First-principles data

PtTeS/platinum disulfide bilayer; HSE06 with r2SCAN's spin-orbit shift; theoretical bandgap of the bottom layer 2.62 eV; theoretical bandgap of the top layer 1.23 eV
magnesium thioaluminate/tin diselenide bilayer; HSE06 with r2SCAN's spin-orbit shift; theoretical bandgap of the bottom layer 1.45 eV; theoretical bandgap of the top layer 3.02 eV
tungsten diselenide/Mo0.25W0.75Te2 bilayer; HSE06 with r2SCAN's spin-orbit shift; theoretical bandgap of the bottom layer 1.22 eV; theoretical bandgap of the top layer 1.72 eV
titanium nitride bromide/indium monoselenide bilayer; HSE06 with r2SCAN's spin-orbit shift; theoretical bandgap of the bottom layer 2.39 eV; theoretical bandgap of the top layer 1.60 eV
ZrSeS/molybdenum diselenide bilayer; HSE06 with r2SCAN's spin-orbit shift; theoretical bandgap of the bottom layer 1.79 eV; theoretical bandgap of the top layer 1.38 eV
PdS2 on PtTe2; HSE06 with r2SCAN's spin-orbit shift; theoretical bandgap of the bottom layer 0.646 eV; theoretical bandgap of the top layer 2.21 eV
bismuth oxyiodide/bismuth tellurochloride bilayer; HSE06 with r2SCAN's spin-orbit shift; theoretical bandgap of the bottom layer 1.54 eV; theoretical bandgap of the top layer 2.01 eV
Sb2Te2Se/antimonene bilayer; HSE06 with r2SCAN's spin-orbit shift; theoretical bandgap of the bottom layer 1.47 eV; theoretical bandgap of the top layer 0.762 eV
tungsten sulfoselenide/zirconium diselenide bilayer; HSE06 with r2SCAN's spin-orbit shift; theoretical bandgap of the bottom layer 1.08 eV; theoretical bandgap of the top layer 1.90 eV
WS2 on ZrS2; HSE06 with r2SCAN's spin-orbit shift; theoretical bandgap of the bottom layer 1.98 eV; theoretical bandgap of the top layer 2.04 eV
zirconium diselenide/MoTeS bilayer; HSE06 with r2SCAN's spin-orbit shift; theoretical bandgap of the bottom layer 1.49 eV; theoretical bandgap of the top layer 1.08 eV
WTeSe on ZrS2; HSE06 with r2SCAN's spin-orbit shift; theoretical bandgap of the bottom layer 1.98 eV; theoretical bandgap of the top layer 1.49 eV
Mo0.75W0.25Se2/molybdenum diselenide bilayer; HSE06 with r2SCAN's spin-orbit shift; theoretical bandgap of the bottom layer 1.79 eV; theoretical bandgap of the top layer 1.78 eV
ZrSSe on phosphorene; HSE06 with r2SCAN's spin-orbit shift; theoretical bandgap of the bottom layer 1.55 eV; theoretical bandgap of the top layer 1.38 eV
BiTeBr on SiH; HSE06 with r2SCAN's spin-orbit shift; theoretical bandgap of the bottom layer 2.91 eV; theoretical bandgap of the top layer 1.41 eV
lead iodide/bismuth oxybromide bilayer; HSE06 with r2SCAN's spin-orbit shift; theoretical bandgap of the bottom layer 3.08 eV; theoretical bandgap of the top layer 2.54 eV